Calculated properties

When YCu2O4 (I41/a) (+3% biaxial strain in the (001) plane, other dimensions held) is calculated with vdW-DF2, the net magnetic moment μ is 0.13 μB per atom.

When AgPd5Cd2 (I4/mmm) is calculated with r2SCAN, the E_f is -0.27 eV/atom.

We ran HSE06+D3 on monoclinic As2Te3 (-2.4% biaxial strain parallel to (100), zero out-of-plane strain) and found that its calculated band gap is 0.59 eV. In the lab, unstrained As2Te3 (C2/m) shows a band gap of 1.0 eV (298 K).

We ran HISS on HfWS3Se (R3m) and found that its N(E) within ~0.2 eV of EF is 0.162 states/eV per atom.

We ran HSE12 on Cu4In3Bi (C2/c) (remark: doubtful: it includes the strain energy of another functional's geometry) and found that its energy relative to the Pmm2 ordering is -4.026 meV/atom.

When CsGdS2 (P63/mmc) is calculated with r2SCAN, the max. atomic spin moment ms is 6.768 μB.

When kesterite-type Cu2ZnGeTe4 (+1.5% [001] uniaxial strain) is calculated with r2SCAN, the unit-cell parameter a is 5.991 Å, the cell length c is 12.17 Å, the mass density is 5.895 g/cm3, the average nearest-neighbor distance is 2.584 Å, the shortest Te nearest-neighbour distance is 2.560 Å and the maximum first-shell bond length around tellurium is 2.650 Å. When unstrained Cu2ZnGeTe4 (stannite, I-42m) is measured, the density is 6.067 g/cm³ (300 K, X-ray).

When LaRuAuGa2 (P4/nmm) is calculated with rVV10 (remark: without LO-TO splitting), the ω_max(Γ) is 244 cm⁻¹.

We ran EAM (force field) on FeCo2Al3 (I4/mmm) and found that its single-crystal elastic constant C44 is 70.61 GPa, its isotropic Poisson ratio (VRH) is 0.368, its polycrystalline longitudinal sound velocity is 5.750 km/s, its speed of sound (shear waves, polycrystal) is 2.625 km/s and its Debye temperature (elastic) is 373.3 K.

We ran HSE06 on Sr5N2Se2 (C2/m) ((001) biaxial strain, ε = +1.5%) and found that its calculated lowest direct band-gap energy E_dir is 1.683 eV, its hole eff. mass (directional harmonic avg.) is 1.621 mₑ, its energy difference ΔE with respect to the unstrained lattice is 3.709 meV/atom and its mean in-plane stress σ∥ (positive = tensile) is 1.512 GPa.

We ran HSE06 on Si4H8N2S2 (C2/c) and found that its calculated lowest direct band-gap energy E_dir is 4.738 eV.

We ran PBEsol on TaPt (Pm-3m) and found that its mean atomic volume is 16.6 Å^3/atom.